Calculated properties

DFT-r2SCAN gives the (001) surface of Cu2MgV2O8 (space group P21/c) (ending in O over Mg, from the bulk band edges) an electron affinity of 5.3 eV.
DFT-HSE06 predicts that the (100) facet of Ag2 S2 Sn1 Te1 (space group Cmc2₁, #36) (top layer Ag, then S, from the bulk band edges) has an electron affinity of 4.6 eV.
DFT-r2SCAN gives the (112) surface of CdZnS2 (space group P-4m2) (ending in S over CdZn, from the bulk band edges) an electron affinity of 4.3 eV.
DFT-r2SCAN predicts that the (10-12) facet of Ca2 Mg1 O3 (space group P-3m1, #164) (top layer Ca2 Mg1 O3, then Ca2 Mg1 O3, from the bulk band edges) has an electron affinity of -0.1 eV.
DFT-r2SCAN predicts that the (100) facet of Ga1 In1 N2 (space group Pmc2₁, #26) (top layer InN, then GaN, from the bulk band edges) has an electron affinity of 4.1 eV.
DFT-r2SCAN predicts that the (100) facet of Ba4 Cu2 O7 (space group P2₁/c, #14) (top layer Ba₂O₂, then Cu₂O₃, from the bulk band edges) has an electron affinity of 2.0 eV.
r2SCAN+rVV10 gives the (001) surface of Bi2ZnF12 (space group P-1) (ending in F over F and F, from the bulk band edges) an electron affinity of 8.1 eV.
DFT-HSE06 predicts that the (111) facet of fluorite-type CoF₂ (top layer F, then Co, from the bulk band edges) has an electron affinity of 2.5 eV.